Calculated properties

According to optB88-vdW, Ga₂Al₂BAs₅ [R3m, #160] has a CBM effective mass of 0.08 m0.
According to DFT-PBEsol, Mn₅Pd [P4/mmm, #123] (remark: doubtful) has a total magnetic moment per atom of 0.46 μB per atom.
According to DFT-r2SCAN, TiNb5Al2C4 [P3m1] has a basal-plane resistivity due to electron-phonon scattering at 300 K of 38.59 μΩ cm, a ρ_ph(300 K) along c of 159.8 μΩ cm, an electron-phonon coupling strength λ of 0.501 and an electronic mean free path at T = 300 K of 5.268 nm.
At the optB86b-vdW level, orthorhombic yttrium orthoaluminate (at a pressure of 9 GPa) shows a calculated E_g (direct) of 5.687 eV.
At the DFT-PBEsol level, Cu₂GeS₂Se [Imm2, #44] shows an elastic Debye temperature θ_D of 323.5 K.
At the GW (G0W0 from PBEsol) level, CdHgZn₂Se₄ [P4̄2m, #111] shows a calculated band gap E_g of 0.97 eV.
At the DFT-r2SCAN level, GaAl₄As₂Sb₃ [I4̄m2, #119] (remark: without LO-TO splitting) shows a top zone-centre optical mode of 360 cm⁻¹.
At the r2SCAN-L level, ScHf₄N₄ [I4/m, #87] shows an electronic DOS in a window of about ±0.2 eV centered on the Fermi energy of 0.347 states/eV per atom.
At the rVV10 level, TaWRu₄Pt₂ [C2/m, #12] shows a V/N of 15.3 Å³/atom.
At the PET-OMAD-S (machine-learned potential) level, Ag₂CdSiSe₃Te [Cm, #8] ((100) biaxial strain, ε = -1.5%) shows a total energy per atom referenced to zero strain of 2.347 meV/atom and a mean in-plane stress (negative in compression) of -0.925 GPa.
According to DFT-PBEsol, RbNa2TaSe4 [I-42m] has an ε_s of 8.9.
At the rVV10 level, HfSn2S6 [R-3] shows a V/N of 23.6 Å³/atom.